DFT results

With ωB97M-V/SMD//B3LYP-D4, we obtain for the Si–O cleavage reaction Si(CH3)(OH)2–OSi(OH)3 + HF + H3PO4 in water (cluster model of low-k OSG) (associative mechanism, 3 additional explicit waters, preformed etchant complex at 1 mol/L) (remark: this method missed its lab check) a gas-phase electronic contribution to the activation free energy at 25 °C of -62.6 kJ mol⁻¹, a contribution of implicit solvation to the free energy of activation at 25 °C of 44.8 kJ mol⁻¹, a zero-point energy contribution to the Gibbs free energy of activation at 25 °C of 17.0 kJ mol⁻¹, a thermal enthalpy correction to ΔG‡ (excluding ZPE) at 25 °C of -7.9 kJ mol⁻¹ and an entropic barrier −TΔS‡ at 25 °C of 74.9 kJ mol⁻¹.
Calculations on aqueous-phase Ga–O bond scission by HF + H3O⁺ in the Ga2O3 model cluster Ga(OH)F(H2O)-OGa(OH)2(H2O) (explicit solvation by 3 extra waters, 1 molar etchant in preassociated form, bond from metal to entering group formed first) with ωB97M-V/SMD//B3LYP-D4 (remark: this method missed its lab check; the metal has fewer neighbors than in many solids, so may react far more easily than its film; the metal may hold too few waters; ωB97M-V's barriers on metals are below measured ones; forms with a further bridge, which can be much lower, were left out) yield a gas-phase electronic contribution to the activation free energy at 25 °C of 92.1 kJ mol⁻¹, a contribution of implicit solvation to the free energy of activation at 25 °C of -44.1 kJ mol⁻¹, a zero-point energy contribution to the Gibbs free energy of activation at 25 °C of -10.6 kJ mol⁻¹, a thermal enthalpy correction to ΔG‡ (excluding ZPE) at 25 °C of -1.2 kJ mol⁻¹ and an entropic barrier −TΔS‡ at 25 °C of 1.1 kJ mol⁻¹.
With ωB97M-V/SMD//B3LYP-D4, we obtain for the aqueous cleavage of the Si-Ge bond of Si(GeH3)(OH)2-GeH3 (a cluster model of SiGe) by F⁻ (2 further explicit waters, etchant at 1 mol/L, associative path) (remark: this method missed its lab check; ωB97M-V's barriers for Ge and SiGe are far above those from measured etch rates) a gas-phase electronic contribution to the activation free energy at 25 °C of -163.6 kJ mol⁻¹, a contribution of implicit solvation to the free energy of activation at 25 °C of 120.8 kJ mol⁻¹, a zero-point energy contribution to the Gibbs free energy of activation at 25 °C of 9.7 kJ mol⁻¹, a thermal enthalpy correction to ΔG‡ (excluding ZPE) at 25 °C of -1.0 kJ mol⁻¹ and an entropic barrier −TΔS‡ at 25 °C of 52.9 kJ mol⁻¹.
With ωB97M-V/SMD//B3LYP-D4, we obtain for the joint attack of HF and H3O⁺ in water that cleaves the Ge–O bond of Ge(OH)F2-OSiH3 (a molecular model of SiGe oxide) (associative mechanism, 3 additional explicit waters, preformed etchant complex at 1 mol/L) (remark: this method missed its lab check) a gas-phase electronic contribution to the activation free energy at 25 °C of -31.8 kJ mol⁻¹, a contribution of implicit solvation to the free energy of activation at 25 °C of 85.4 kJ mol⁻¹, a zero-point energy contribution to the Gibbs free energy of activation at 25 °C of -6.9 kJ mol⁻¹, a thermal enthalpy correction to ΔG‡ (excluding ZPE) at 25 °C of 1.0 kJ mol⁻¹ and an entropic barrier −TΔS‡ at 25 °C of -5.0 kJ mol⁻¹.
Calculations on the aqueous oxidation of the Si-Ge bond of SiH2(GeH3)-GeH3 (a cluster model of SiGe) by Br2 (3 further explicit waters, etchant at 1 mol/L, one-step oxidation) with ωB97M-V/SMD//B3LYP-D4 (remark: this method missed its lab check; ωB97M-V's barriers for Ge and SiGe are far above those from measured etch rates) yield a gas-phase electronic contribution to the activation free energy at 25 °C of 64.9 kJ mol⁻¹, a contribution of implicit solvation to the free energy of activation at 25 °C of -11.4 kJ mol⁻¹, a zero-point energy contribution to the Gibbs free energy of activation at 25 °C of 2.4 kJ mol⁻¹, a thermal enthalpy correction to ΔG‡ (excluding ZPE) at 25 °C of 3.7 kJ mol⁻¹ and an entropic barrier −TΔS‡ at 25 °C of 46.0 kJ mol⁻¹.
Calculations on the aqueous cleavage of the Ge-O bond of Ge(GeH3)(OH)2-OGeH3 (a cluster model of germanium's native oxide) by F⁻ (3 further explicit waters, etchant at 1 mol/L, associative path) with ωB97M-V/SMD//B3LYP-D4 (remark: this method missed its lab check) yield a gas-phase electronic contribution to the activation free energy at 25 °C of -97.0 kJ mol⁻¹, a contribution of implicit solvation to the free energy of activation at 25 °C of 93.8 kJ mol⁻¹, a zero-point energy contribution to the Gibbs free energy of activation at 25 °C of 13.3 kJ mol⁻¹, a thermal enthalpy correction to ΔG‡ (excluding ZPE) at 25 °C of -6.9 kJ mol⁻¹ and an entropic barrier −TΔS‡ at 25 °C of 73.6 kJ mol⁻¹.
With ωB97M-V/SMD//B3LYP-D4, we obtain for aqueous Si-O scission with H3PO4 as the etching species (Si(OSiH3)F2-OSiH3 cluster for SiO2) (explicit solvation by 4 further H2O, 1 mol dm⁻³ etchant, by an associative mechanism) (remark: this method missed its lab check) a gas-phase electronic contribution to the activation free energy at 25 °C of -44.2 kJ mol⁻¹, a contribution of implicit solvation to the free energy of activation at 25 °C of 30.8 kJ mol⁻¹, a zero-point energy contribution to the Gibbs free energy of activation at 25 °C of 6.7 kJ mol⁻¹, a thermal enthalpy correction to ΔG‡ (excluding ZPE) at 25 °C of -2.2 kJ mol⁻¹ and an entropic barrier −TΔS‡ at 25 °C of 64.4 kJ mol⁻¹.
With ωB97M-V/SMD//B3LYP-D4, we obtain for the aqueous cleavage of the Zn-Te bond of Zn(OH)(H2O)2-TeH (a cluster model of ZnTe) by H3PO4 (3 further explicit waters, etchant at 1 mol/L, a path on which the metal first binds the new group) (remark: this method missed its lab check; the metal has fewer neighbors than in many solids, so may react far more easily than its film; the metal may hold too few waters; ωB97M-V's barriers on metals are below measured ones) a gas-phase electronic contribution to the activation free energy at 25 °C of 44.6 kJ mol⁻¹, a contribution of implicit solvation to the free energy of activation at 25 °C of 1.5 kJ mol⁻¹, a zero-point energy contribution to the Gibbs free energy of activation at 25 °C of -3.9 kJ mol⁻¹, a thermal enthalpy correction to ΔG‡ (excluding ZPE) at 25 °C of -1.0 kJ mol⁻¹ and an entropic barrier −TΔS‡ at 25 °C of 3.7 kJ mol⁻¹.
With ωB97M-V/SMD//B3LYP-D4, we obtain for Si–Si hydrolysis of SiH2F-SiH3 (silicon cluster model, aqueous, NH3-assisted) (explicit solvation by 3 further H2O, 1 mol dm⁻³ etchant, by an associative mechanism) (remark: this method missed its lab check) a gas-phase electronic contribution to the activation free energy at 25 °C of -13.1 kJ mol⁻¹, a contribution of implicit solvation to the free energy of activation at 25 °C of -0.5 kJ mol⁻¹, a zero-point energy contribution to the Gibbs free energy of activation at 25 °C of 0.8 kJ mol⁻¹, a thermal enthalpy correction to ΔG‡ (excluding ZPE) at 25 °C of -3.0 kJ mol⁻¹ and an entropic barrier −TΔS‡ at 25 °C of 56.4 kJ mol⁻¹.
Calculations on the aqueous oxidation of the Si-C bond of Si(OSiH3)2(OH)-CH3 (a cluster model of a low-k organosilicate) by HO2⁻ (3 further explicit waters, etchant at 1 mol/L, multistep oxidation) with ωB97M-V/SMD//B3LYP-D4 (remark: this method missed its lab check; probably too high, as this functional overestimates saddles with a long O-O bond) yield a gas-phase electronic contribution to the activation free energy at 25 °C of 104.2 kJ mol⁻¹, a contribution of implicit solvation to the free energy of activation at 25 °C of 21.0 kJ mol⁻¹, a zero-point energy contribution to the Gibbs free energy of activation at 25 °C of -0.8 kJ mol⁻¹, a thermal enthalpy correction to ΔG‡ (excluding ZPE) at 25 °C of -3.7 kJ mol⁻¹ and an entropic barrier −TΔS‡ at 25 °C of 10.5 kJ mol⁻¹.
With ωB97M-V/SMD//B3LYP-D4, we obtain for the H3O⁺-assisted cleavage of the Si–N bond of SiF3-N(SiH3)2 (a Si3N4 model cluster) by H3PO4 in water (associative mechanism, 3 additional explicit waters, preformed etchant complex at 1 mol/L) (remark: this method missed its lab check; ωB97M-V's Si-N barriers are far below those from measured etch rates) a gas-phase electronic contribution to the activation free energy at 25 °C of -0.6 kJ mol⁻¹, a contribution of implicit solvation to the free energy of activation at 25 °C of -24.0 kJ mol⁻¹, a zero-point energy contribution to the Gibbs free energy of activation at 25 °C of 5.3 kJ mol⁻¹ and a thermal enthalpy correction to ΔG‡ (excluding ZPE) at 25 °C of -2.4 kJ mol⁻¹.
With ωB97M-V/SMD//B3LYP-D4, we obtain for the aqueous cleavage of the Si-O bond of Si-OH at a corner of the cube Si8O12, whose other corners bear H (a cluster model of SiO2) by H3PO4 (explicit solvation by 3 further H2O, 1 mol dm⁻³ etchant, by an associative mechanism) (remark: this method missed its lab check; a structure keeps a stray imaginary mode; the vibrations don't confirm a saddle) a gas-phase electronic contribution to the activation free energy at 25 °C of -37.3 kJ mol⁻¹, a contribution of implicit solvation to the free energy of activation at 25 °C of 46.1 kJ mol⁻¹, a zero-point energy contribution to the Gibbs free energy of activation at 25 °C of 4.5 kJ mol⁻¹, a thermal enthalpy correction to ΔG‡ (excluding ZPE) at 25 °C of -5.0 kJ mol⁻¹ and an entropic barrier −TΔS‡ at 25 °C of 71.5 kJ mol⁻¹.